First-principles data

Na₂CrCl₄ [C2/m] by r²SCAN+rVV10 => density ρ 2.42 g/cm³, ΔE vs. competing phases 7 meV per atom, E_coh per atom 3.45 eV atom⁻¹
Cu₃PtTe₂I₃ [P3̄m1] by r²SCAN+rVV10 => density ρ 7.17 g/cm³, ΔE vs. competing phases 12 meV per atom, E_coh per atom 3.36 eV atom⁻¹, DOS at the Fermi level 0.31 per eV per atom
MoB2O6 [I41] by PBE => density ρ 1.41 g/cm³, ΔE vs. competing phases 58 meV per atom, E_coh per atom 6.29 eV atom⁻¹
Ni₂CoF₆ [P4₂/mnm] by r2SCAN => density ρ 4.77 g/cm³, ΔE vs. competing phases 0 meV per atom, E_coh per atom 4.40 eV atom⁻¹
LuCo₃Si₂ [P6/mmm] by PBE => density ρ 8.47 g/cm³, E_coh per atom 5.43 eV atom⁻¹, DOS at the Fermi level 0.42 per eV per atom
Heusler Ni₂TiSn by r2SCAN => density ρ 8.45 g/cm³, ΔE vs. competing phases 55 meV per atom, E_coh per atom 4.74 eV atom⁻¹, DOS at the Fermi level 0.58 per eV per atom; vs experiment: density = 8.35 g/cm³ (AlCu2Mn type, powder, X-ray density)
Sr₂GaTaO₆ [C2/m] by r²SCAN+rVV10 => density ρ 7.13 g/cm³, ΔE vs. competing phases -52 meV per atom, E_coh per atom 6.36 eV atom⁻¹
PaB₁₂ [Fm3̄m] by PBEsol => density ρ 5.77 g/cm³, DOS at the Fermi level 0.28 per eV per atom
Pa₃Os₂RhP₃ [P6̄m2] by r2SCAN => density ρ 12.86 g/cm³, ΔE vs. competing phases 8 meV per atom, E_coh per atom 6.74 eV atom⁻¹, DOS at the Fermi level 0.59 per eV per atom
Nb2WOs5 [Cmmm] by r2SCAN => density ρ 17.87 g/cm³, ΔE vs. competing phases 67 meV per atom, E_coh per atom 7.76 eV atom⁻¹, DOS at the Fermi level 0.49 per eV per atom
Sr3Fe2O5Cl2 [I4/mmm] by PBE => density ρ 4.49 g/cm³, E_coh per atom 4.85 eV atom⁻¹
HgCdF₄ [Pmc2₁] by optB86b-vdW => density ρ 8.46 g/cm³, ΔE vs. competing phases 12 meV per atom
Ag₇O₈(O₂) [R3̄m] by r2SCAN => density ρ 6.32 g/cm³, ΔE vs. competing phases 37 meV per atom, E_coh per atom 2.95 eV atom⁻¹, DOS at the Fermi level 0.64 per eV per atom
Cu₄NiO₅ [C2/m] by r2SCAN => density ρ 6.61 g/cm³, ΔE vs. competing phases 97 meV per atom, E_coh per atom 4.19 eV atom⁻¹
LiMnS₂ [I4₁/amd] by r²SCAN+rVV10 => density ρ 3.27 g/cm³, E_coh per atom 3.97 eV atom⁻¹
MnFeSn4 [P4/m] by r2SCAN => density ρ 8.00 g/cm³, ΔE vs. competing phases 92 meV per atom, E_coh per atom 3.41 eV atom⁻¹, DOS at the Fermi level 0.44 per eV per atom
Ba3Au2O6 [C2/m] by r²SCAN+rVV10 => density ρ 7.78 g/cm³, E_coh per atom 4.73 eV atom⁻¹
thorium brannerite (ThTi₂O₆) by PBEsol => density ρ 6.16 g/cm³; vs experiment: density = 6.08 g/cm³ (synthetic, solid-state reaction at 1610 C, X-ray diffraction)
NaTl₄O₂I [I4/mcm] by r²SCAN+rVV10 => density ρ 8.02 g/cm³, ΔE vs. competing phases 204 meV per atom, E_coh per atom 2.89 eV atom⁻¹
Lu₃GaN [Pm3̄m] by PBE => density ρ 10.32 g/cm³, E_coh per atom 5.04 eV atom⁻¹, DOS at the Fermi level 0.36 per eV per atom
GaF₃ [R3̄] by r²SCAN+D4 => density ρ 4.15 g/cm³, ΔE vs. competing phases 90 meV per atom; vs experiment: GaF3 (rhombohedral, R-3c): density = 4.47 g/cm³
CsTcO(OH)F₂ [Pnma] by r2SCAN => density ρ 5.03 g/cm³, ΔE vs. competing phases 0 meV per atom, E_coh per atom 4.50 eV atom⁻¹
CsAg₂Sb₂ [I4/mmm] by r²SCAN+rVV10 => density ρ 6.58 g/cm³, ΔE vs. competing phases 170 meV per atom, E_coh per atom 2.64 eV atom⁻¹, DOS at the Fermi level 0.35 per eV per atom
Na₃CoH₆ [Fm3̄m] by PBE => density ρ 2.21 g/cm³, E_coh per atom 2.40 eV atom⁻¹